Simulation summary

Task: estimate the RPBE//r2SCAN+rVV10 result for the reaction O-H* + InMe3 → O-InMe2* + CH4 (first ligand exchange) on Si(111), with one OH on each top Si atom (1.15 nm² surface cell) (remark: not checked against measurements).
Answer: pre-reaction adsorption energy (negative = energetically favorable) 0.14 eV, E$_{rxn}$ (non-interacting reactants to non-interacting products) -0.85 eV, reaction energy from isolated reactants to adsorbed products (before desorption) -0.78 eV and E$_{des}$ of the gas-phase product -0.08 eV

Q: What does r2SCAN+rVV10 give for the reaction O-AlMeCl* + H2O2 → O-AlCl(OMe)* + H2O (oxidant's insertion; following O-H* + AlMe2Cl → O-AlMeCl* + CH4; the grafted Al is bonded to one O and one OH of the surface) on α-cristobalite SiO$_{2}$(101) with a single-silanol density of 4.9 nm⁻² (1.63 nm² surface cell) (remark: not checked against measurements)?
A: The pre-reaction adsorption energy (negative = energetically favorable) is -0.93 eV, the E$_{rxn}$ (non-interacting reactants to non-interacting products) is -3.82 eV, the overall reaction energy at the most favourable site found (isolated reactants → isolated products) is -4.00 eV, the reaction energy from isolated reactants to adsorbed products (before desorption) is -4.42 eV and the E$_{des}$ of the gas-phase product is 0.60 eV.